DFT results

Al3AsP2O12 in C2; PBE; density: 2.692 g/cm³; mean distance to the nearest neighbour: 1.620 Å; lattice constant a: 8.871 Å; lattice constant b: 5.061 Å; lattice constant c: 11.26 Å; β of the conventional cell: 90.18 °
Na3BSe2S in Cc; r2SCAN; density: 2.839 g/cm³; mean distance to the nearest neighbour: 2.307 Å; lattice constant a: 12.10 Å; lattice constant b: 6.853 Å; lattice constant c: 8.620 Å; β of the conventional cell: 118.0 °
SnTiSiO6 in P1; PBE; density: 3.147 g/cm³; mean distance to the nearest neighbour: 1.736 Å; lattice constant a: 5.279 Å; lattice constant b: 5.395 Å; lattice constant c: 5.968 Å; mean distance from Si to its 4 nearest neighbours: 1.650 Å
indium aluminum gallium nitride (In3AlGa2N6) in C2/m; PBE; density: 7.381 g/cm³; mean distance to the nearest neighbour: 2.172 Å; lattice constant a: 5.462 Å; lattice constant b: 9.450 Å; lattice constant c: 5.498 Å; β of the conventional cell: 109.4 °